formula	system	theory	remark	nuclear quadrupole coupling constant C_Q of ⁶⁷Zn [MHz]	electric field gradient asymmetry parameter
a-InGaZnO₄ at a low density of 4.75 g/cm³	Zn atom (bonded to 4 O; 2.74 Å from the defect) at interstitial H (charge +1; as a hydroxyl; nearest metals Zn at 2.4 Å, Ga at 2.5 Å, Zn at 2.7 Å, Zn at 3.3 Å and Zn at 3.3 Å)	r²SCAN	such values missed their lab check; a learned potential made the glass; includes a lasting rearrangement of the glass	25.3	0.36